Calculated properties

According to GGA-PBEsol, alpha-nickel(II) sulfide (-2.4% [1-100] uniaxial strain) has a mean lateral strain ε_lat of 1.029 %.
At the GGA-PBEsol level, hexagonal vanadium diboride (+1.5% [11-20] uniaxial strain) shows a mean lateral strain ε_lat of -0.267 %.
At the GGA-PBEsol level, ScAl2N3 (space group I-4m2, #119) (-0.5% [110] uniaxial strain) shows a mean lateral strain ε_lat of 0.196 %.
According to GGA-PBEsol, LaCu2 (space group P6/mmm, #191) (+2.4% [0001] uniaxial strain) has a mean lateral strain ε_lat of -0.636 %.
According to GGA-PBEsol, ordered AlP0.5Sb0.5 (space group P-4m2, #115) (+0.75% [001] uniaxial strain) has a mean lateral strain ε_lat of -0.246 %.
At the GGA-PBEsol level, BeZnSeTe (space group R3m, #160) (+2% [0001] uniaxial strain) shows a mean lateral strain ε_lat of -0.480 %.
According to GGA-PBEsol, germanium carbide (space group R-3m, #166) (+1.2% [0001] uniaxial strain) has a mean lateral strain ε_lat of -0.088 %.
At the GGA-PBEsol level, tetragonal lanthanum dicarbide (+2% [110] uniaxial strain) shows a mean lateral strain ε_lat of -0.312 %.